Simulation summary

cubic Be4FePb intermetallic (F-43m) by PET-OMat-S (machine-learned potential) → atomic volume 10.7 Å³ per atom
tetragonal CrFe5Si2 (chromium iron silicide) (I4/mmm) by DFT-PBEsol (remark: doubtful; without LO-TO splitting) → highest-frequency Γ mode without LO–TO splitting 422 cm-1
tetragonal Mn6SiGeC2 (I-42m), (001) plane strained biaxially by +1% by SevenNet-l3i5 (machine-learned potential) → strain-induced change in total energy 2.927 meV/atom, average in-plane stress (σ_xx + σ_yy)/2 (tensile > 0) 4.219 GPa
rhombohedral BaVCl6 (barium vanadium chloride) (R-3) by DFT-PBEsol → atomic volume 23.4 Å³ per atom
monoclinic TaW3C2N2 (Cm), uniaxially strained by +1.6% along [001] by DFT-PBEsol → electronic density of states near the Fermi level (within about 0.2 eV) 0.227 states/eV per atom, strain-induced change in total energy 5.040 meV/atom, uniaxial tensile stress (negative in compression) 9.763 GPa
tetragonal Ca5Pt2Sn intermetallic (I4/mcm) by DFT-HSE06 → enthalpy of formation -0.82 eV atom⁻¹
tetragonal RhCo3Ni2Pt6 intermetallic (I4/mmm) by LDA (VWN) → electronic density of states near the Fermi level (within about 0.4 eV) 1.387 states/eV per atom, spin polarization near E_F -35.57 %, largest on-site spin moment 1.817 μB
ZrWSe4 (P2/m) by rVV10 → enthalpy of formation -0.71 eV atom⁻¹
orthorhombic RbAg3I6 (rubidium silver iodide) (Cmmm) by DFT-r2SCAN → electronic density of states near the Fermi level (within about 0.2 eV) 0.375 states/eV per atom
La5As4Bi (R-3m) by SevenNet-l3i5 (machine-learned potential) (remark: without LO-TO splitting) → highest-frequency Γ mode without LO–TO splitting 165 cm-1
tetragonal ZrTiZnGa intermetallic (I-4m2) by DFT-r2SCAN → unit cell dimension a 4.179 Å, unit-cell edge length c 7.754 Å, volumetric mass density 6.726 g/cm3, mean nearest-neighbor separation 2.850 Å, shortest center-to-vertex distance in the Ga coordination polyhedron 2.850 Å, longest center-to-vertex distance in the Ga coordination polyhedron 2.955 Å
monoclinic CrTa4NbC6 (chromium tantalum niobium carbide) (P2/m) by DFT-r2SCAN → longitudinal sound speed in the polycrystalline material 7.026 km s⁻¹, polycrystalline transverse sound velocity 4.215 km s⁻¹, Θ_D (elastic) 626.1 K
orthorhombic LaPS (Pnma), +3% strain along the [100] axis, no transverse cell relaxation by DFT-r2SCAN → electron band mass 0.36 mₑ
tetragonal BeFe2Si (beryllium iron silicide) (P4/mmm) by vdW-DF2 (remark: doubtful: differences from other cells or methods may come from unequal k-meshes, smearings or other settings) → C44 117.4 GPa
trigonal Au4In3Sb3 (gold indium antimonide) (P3m1), (0001) plane strained biaxially by +2% by DFT-PBEsol → atomic volume 24.0 Å³ per atom
trigonal HfPt3Se6Te2 (P3m1) by SCAN+rVV10 → electronic density of states near the Fermi level (within about 0.4 eV) 0.221 states/eV per atom
Bi2O2ClBr, freestanding sheet, under an in-plane biaxial strain of -2% by DFT-HSE06 → calculated E_gap 3.63 eV
monoclinic YLuZn2P2O2 (P2/m) by DFT-PBEsol → enthalpy of formation -1.90 eV atom⁻¹
tetragonal VPd2Au intermetallic (P4/mmm) by DFT-r2SCAN → unit cell dimension a 2.762 Å, unit-cell edge length c 7.897 Å, volumetric mass density 12.70 g/cm3, mean nearest-neighbor separation 2.674 Å, minimum distance from Au to any other atom 2.762 Å
Ba2LaNbO6 (C2/m), +3% shear strain between [010] and [100] by DFT-HSE06 → mean nearest-neighbor separation 2.172 Å, shortest center-to-vertex distance in the Ba coordination polyhedron 2.695 Å, longest center-to-vertex distance in the Ba coordination polyhedron 2.950 Å
cubic Zr3Cu intermetallic (Pm-3m) by EAM (force field) → atomic volume 20.0 Å³ per atom
PdPt2PTe (P21/m) by DFT-PBEsol → enthalpy of formation -0.32 eV atom⁻¹
trigonal Zn5HgS4Se2 (P3m1) by SevenNet-0 (machine-learned potential) → enthalpy of formation -0.65 eV atom⁻¹
Al7PAs6 (R3m), +1% biaxial strain in the (0001) plane by DFT-r2SCAN → electron band mass 0.33 mₑ